Simulation summary

We ran MACE-MPA-0 (machine-learned potential) on CaZnOTe (P63mc) and found that its bulk modulus K is 49 GPa.
We ran PET-OMat-S (machine-learned potential) on intermetallic Ce3Co2Zn2 (C2/m) and found that its bulk modulus K is 56 GPa.
When W2GaC (P63/mmc) is calculated with PET-OMAD-S (machine-learned potential), the bulk modulus K is 202 GPa.
We ran GGA-PBEsol on intermetallic TiCoPtZn (F-43m) (remark: not the ground state) and found that its bulk modulus K is 197 GPa.
When intermetallic CaCuAuSn2 (P-1) is calculated with SevenNet-0 (machine-learned potential), the bulk modulus K is 56 GPa.
When Mo4Ag (I4/m) is calculated with r²SCAN, the bulk modulus K is 224 GPa.
We ran GGA-PBEsol on Ti2TaNbCu2Al10 (I4/mmm) and found that its bulk modulus K is 121 GPa.
When WMoO6 (tungsten molybdenum oxide) (P4/mmm) is calculated with GGA-PBEsol, the bulk modulus K is 236 GPa.